With revTPSS, we obtain for the zinc molybdate(110) surface [P2/c] (slab thickness = 10.8 Å) an electron affinity of 5.39 eV. Calculations on the (11-20) surface of FeCN2 [P63/mmc] (6.1 Å film) with DFT-r2SCAN (remark: not the ground state; doubtful) yield an electron affinity of 4.07 eV.